First-principles data

We ran ωB97M-V with measured sublimation enthalpies on the reaction Ru(Me-amd)2(CO)2(g) + 2/5 (CH3)3CNH2(g) → Ru(s) + 16/5 CH3NHCHCH2(g) + 2 CO(g) + 3/5 N2(g) (Me-amd: N,N'-dimethylacetamidinate) (remark: this method missed its lab check) and found that its ΔH(298 K) of reaction is 2.31 eV.
When the reaction MoO2Br2(g) + 2 NH3(g) → Mo(s) + N2(g) + 2 HBr(g) + 2 H2O(g) is calculated with ωB97M(2) with measured sublimation enthalpies (remark: the same calculation in ωB97M-V missed its lab check), the ΔH(298 K) of reaction is 1.02 eV.
When the reaction Ir(EtCp)(chd)(g) + 9/4 (CH3)3CNH2(g) → Ir(s) + 79/8 C2H4(g) + 9/4 HCN(g) (chd: 1,3-cyclohexadiene) is calculated with ωB97M-V with measured sublimation enthalpies (remark: this method missed its lab check), the ΔH(298 K) of reaction is 9.65 eV.
When the reaction Rh(acac)3(g) + 9 (CH3)2NNH2(g) → Rh(s) + 9 CH3NCH2(g) + 9 HCN(g) + 6 CO(g) + 39/2 H2(g) (acac: acetylacetonate) is calculated with ωB97M(2) with measured sublimation enthalpies (remark: the same calculation in ωB97M-V missed its lab check), the ΔH(298 K) of reaction is 17.68 eV.
We ran ωB97M(2) with measured sublimation enthalpies and rev-vdW-DF2's formation energy of the solid on the reaction 1/2 [NiCl2]2(g) + Si3H8(g) → NiSi2(s) + SiCl2(g) + 4 H2(g) (remark: the same calculation in ωB97M-V missed its lab check) and found that its ΔH(298 K) of reaction is -2.16 eV.
We ran ωB97M(2) with measured sublimation enthalpies and rev-vdW-DF2's formation energy of the solid on the reaction 7/4 TiI4(g) + 1/2 Si2Cl6(g) + 7/2 H2(g) → TiSi(s) + 3/4 TiCl4(g) + 7 HI(g) (remark: the same calculation in ωB97M-V missed its lab check) and found that its ΔH(298 K) of reaction is 4.75 eV.
We ran CCSD(T) with measured sublimation enthalpies and rev-vdW-DF2's formation energy of the solid on the reaction 3 IrCp(CO)2(g) + 5 SiH3N(CH3)2(g) → Ir3Si5(s) + 4 CpH(g) + 5 HCN(g) + 6 CO(g) + 31/2 H2(g) and found that its ΔH(298 K) of reaction is 7.54 eV.
We ran CCSD(T) with measured sublimation enthalpies and rev-vdW-DF2's formation energy of the solid on the reaction Ta((CH3)3CN)(N(CH3)2)3(g) + 2 SiH3N(CH3)2(g) → TaSi2(s) + CH3C(CH2)CH3(g) + 4 CH3NCH2(g) + 2 HCN(g) + 15/2 H2(g) and found that its ΔH(298 K) of reaction is 7.69 eV.
We ran CCSD(T) with measured sublimation enthalpies and rev-vdW-DF2's formation energy of the solid on the reaction Ta((CH3)3CN)(N(CH3)2)3(g) + 3 Al(CH3)3(g) → Al3Ta(s) + CH3C(CH2)CH3(g) + 3 CH3NCH2(g) + 5/4 C2H4(g) + HCN(g) + 3/2 H2(g) + 11/2 CH4(g) and found that its ΔH(298 K) of reaction is 3.30 eV.
We ran CCSD(T) with measured sublimation enthalpies and rev-vdW-DF2's formation energy of the solid on the reaction Rh(C2H4)2Cp(g) + 3/2 Al(CH3)2Cl(g) → RhAl(s) + 1/2 AlCl3(g) + CpH(g) + 2 C2H4(g) + 3/2 C2H2(g) + 5/2 H2(g) and found that its ΔH(298 K) of reaction is 2.50 eV.
We ran ωB97M-V with measured sublimation enthalpies and rev-vdW-DF2's formation energy of the solid on the reaction TiCl4(g) + 7/2 [AlI3]2(g) + 13/2 H2(g) → Al3Ti(s) + 4 AlClI2(g) + 13 HI(g) (remark: this method missed its lab check) and found that its ΔH(298 K) of reaction is 13.81 eV.
When the reaction Rh(Me-amd)(CO)2(g) + 3 SiH2Cl2(g) → RhSi(s) + 2 SiHCl3(g) + CH3NCCH2(g) + HCN(g) + 2 CO(g) + 7/2 H2(g) (Me-amd: N,N'-dimethylacetamidinate) is calculated with ωB97M-V with measured sublimation enthalpies and rev-vdW-DF2's formation energy of the solid (remark: this method missed its lab check), the ΔH(298 K) of reaction is 1.16 eV.
We ran ωB97M(2) with measured sublimation enthalpies and rev-vdW-DF2's formation energy of the solid on the overall reaction TiBr₄(g) + (4/3) Si₃H₈(g) = TiSi₂(s) + 2 SiBr₂(g) + (16/3) H₂(g) (remark: the same calculation in ωB97M-V missed its lab check) and found that its ΔH(298 K) of reaction is 1.78 eV.
When the reaction MoOCl4(g) + 2 Si2Cl6(g) + 5 H2(g) → MoSi2(s) + SiCl4(g) + SiCl3OH(g) + 9 HCl(g) is calculated with ωB97M-V with measured sublimation enthalpies and rev-vdW-DF2's formation energy of the solid (remark: this method missed its lab check), the ΔH(298 K) of reaction is -0.25 eV.
When the reaction Ru(chd)(CO)3(g) + 3 [Al(N(CH3)2)3]2(g) → RuAl6(s) + chd(g) + 9 HN(CH3)2(g) + 9 CH3NCH2(g) + 3 CO(g) (chd: 1,3-cyclohexadiene) is calculated with ωB97M(2) with measured sublimation enthalpies and rev-vdW-DF2's formation energy of the solid (remark: the same calculation in ωB97M-V missed its lab check), the ΔH(298 K) of reaction is 21.83 eV.
When the reaction 3 Rh(acac)(CO)2(g) + 4 SiH4(g) → Rh3Si4(s) + 3 CH3CCH(g) + 3 CH2CO(g) + 6 CO(g) + 13/2 H2(g) + 3 H2O(g) (acac: acetylacetonate) is calculated with ωB97M-V with measured sublimation enthalpies and rev-vdW-DF2's formation energy of the solid (remark: this method missed its lab check), the ΔH(298 K) of reaction is 3.38 eV.